180° (010) wall between ferroelectric domains of Pca21 orthorhombic HfO₂, no reversal of the tetragonal pattern, no shift of the polar layers, a strained +3% and b strained 0% in the plane normal to the polar axis
functional: HSE06 on r2SCAN+rVV10 geometries
remark: not checked against measurements
domain wall energy: 274.9 mJ/m²

the 180° domain wall on (010) in polar orthorhombic (Pca21) ZrO2, with the tetragonal pattern kept and the polar layers shifted by half a cell, strained across the polar axis by 0% along a and +3% along b
functional: r2SCAN
remark: not checked against measurements
domain wall energy: 208.6 mJ/m²
barrier for the whole wall to move one step, with oxygen staying in its cation tetrahedron: 52.2 mJ/m²
ΔP across the wall (O staying in its cation tetrahedron): 92.8 μC/cm2

180° (100) wall between ferroelectric domains of Pca21 orthorhombic Hf₀.₅Zr₀.₅O₂, with the tetragonal pattern reversed and the polar layers in register, cations ordered in planes that alternate along c, at +2% biaxial strain across the polar axis
functional: LDA on r2SCAN+rVV10 geometries
remark: not checked against measurements
domain wall energy: 298.5 mJ/m²
domain-wall propagation barrier for one step of the whole wall, O crossing the cation plane: 29.3 mJ/m²